Simulation summary

Task: estimate the r²SCAN with HSE06 band edges result for lutetium on AlGaAs₂(110) (remark: this method failed a lab check: a barrier's change between two contacts on one III–V crystal; this method failed a lab check: a barrier's change between two nitrides or other such compounds on Si or Ge).
Answer: ΦBn 0.645 eV and ΦBp 1.09 eV

Q: What does r²SCAN with HSE06 band edges give for NiSi on ZnTe(001) (remark: this method failed a lab check: a barrier's change between two contacts on one III–V crystal; this method failed a lab check: a barrier's change between two nitrides or other such compounds on Si or Ge)?
A: The ΦBn is 1.31 eV and the ΦBp is 0.646 eV.

Q: What does r²SCAN+rVV10 with HSE06 band edges give for Fm-3m PtSn2(111) on F-43m GaAs(110), fit 3 (remark: this method failed a lab check: a barrier's change between two metals on one substrate)?
A: The ΦBn is 0.911 eV and the ΦBp is 0.395 eV.

Task: estimate the r²SCAN+rVV10 with HSE06 band edges result for the δ-Ni₂Si(001)/orthorhombic distrontium germanide (100) contact (remark: this method failed a lab check: a barrier's change between two metals on one substrate).
Answer: ΦBn 0.369 eV and ΦBp 0.414 eV

Q: What does r²SCAN+rVV10 with HSE06 band edges give for the trigonal tantalum hemicarbide (011̄1)/monoclinic lanthanum niobate (010) contact (remark: this method failed a lab check: a barrier's change between two metals on one substrate)?
A: The ΦBn is 0.789 eV and the ΦBp is 4.47 eV.

Q: What does r²SCAN+rVV10 with HSE06 band edges give for the WC-type molybdenum phosphide (101̄0)/tetragonal zinc fluoride (110) contact (remark: this method failed a lab check: a barrier's change between two metals on one substrate)?
A: The ΦBn is 1.44 eV and the ΦBp is 4.72 eV.

Task: estimate the r²SCAN with HSE06 band edges result for Re on SiGe(001).
Answer: ΦBn 0.659 eV and ΦBp 0.375 eV

Task: estimate the r²SCAN with HSE06 band edges result for titanium monosilicide on gallium arsenide (110) (remark: this method failed a lab check: a barrier's change between two contacts on one III–V crystal; this method failed a lab check: a barrier's change between two nitrides or other such compounds on Si or Ge).
Answer: ΦBn 0.480 eV and ΦBp 0.746 eV

Task: estimate the r²SCAN+rVV10 with HSE06 band edges result for the β-W(111)/hexagonal SrIn₂P₂(0001) contact (remark: this method failed a lab check: a barrier's change between two metals on one substrate).
Answer: ΦBn 0.447 eV and ΦBp 0.556 eV

Task: estimate the r²SCAN+rVV10 with HSE06 band edges result for the rock-salt indium monotelluride (100)/rhombohedral copper gallium oxide (011̄2) contact (remark: this method failed a lab check: a barrier's change between two metals on one substrate).
Answer: ΦBn 0.806 eV and ΦBp 1.63 eV

Q: What does r²SCAN+rVV10 with HSE06 band edges give for Fm-3m Pd(100) on P21/c Bi2O3(10-1) (remark: this method failed a lab check: a barrier's change between two metals on one substrate)?
A: The ΦBn is 1.83 eV and the ΦBp is 1.23 eV.

Q: What does r²SCAN+rVV10 with HSE06 band edges give for the pyrite-type palladium diarsenide (100)/zircon-type hafnium silicate (110) contact (remark: this method failed a lab check: a barrier's change between two metals on one substrate)?
A: The ΦBn is 3.08 eV and the ΦBp is 4.21 eV.